Calculations on the adsorbed product of the step Si-H* + TiCl4 → Si-TiCl3* + HCl on Si$_{0.5}$Ge$_{0.5}$(100)-(2×1):H with one H per dimer atom (surface coverage 0.82 nm⁻²) with r2SCAN on r2SCAN+rVV10 geometries (remark: one random arrangement of the alloy; the product may have lower forms) yield a ΔVL on adsorption with respect to the adsorbate-free substrate of 0.25 eV.

Calculations on a free-standing 1.18 nm diameter [110] nanowire of OsSi (Pm-3m) (36 atoms per repeat, as Os18Si18, 300 K, current along the wire) with DFT (r2SCAN) (remark: not checked against measurements; magnetic here, unlike the bulk, perhaps spuriously; functionals differ widely on its moments; its moments gain little, and may vanish with more k-points) yield a ballistic conductance of 7.25 G₀, a specific ballistic conductance G$_b$/A of 0.510 ×10¹⁵ S/m², a (G$_{bal}$/A)/(G$_{bal}$/A)_bulk of 1.12, a conductivity normalised by its bulk value at the same constant τ of 0.336 and a G↑/(G↑ + G↓) in the ballistic limit (↑ = majority spin) of 43 %.

Calculations on a Ga atom (bonded to 4 O at 1.82 to 1.88 Å) in amorphous Ga2O3 (defect-free, quenched sample 8) with DFT (r2SCAN) (remark: such values missed their lab check; a learned potential made the glass) yield a ⁷¹Ga C_Q of 11.7 MHz and a quadrupole asymmetry parameter η of 0.85.

Calculations on an In atom (bonded to 6 O; 3.61 Å from the defect) at an O vacancy holding one H (charge +1; as H on metal; the missing O was bonded to 2 In and 2 Zn; nearest metals Zn at 1.9 Å, In at 2.1 Å, Zn at 2.6 Å, In at 3.0 Å and In at 3.6 Å) in amorphous oxide of In and Zn in the atomic ratio 1:1 with HSE06 on r2SCAN geometries (remark: such values missed their lab check, which had only other elements; a learned potential made the glass) yield a C_Q (e²qQ/h) of ¹¹⁵In of 146 MHz.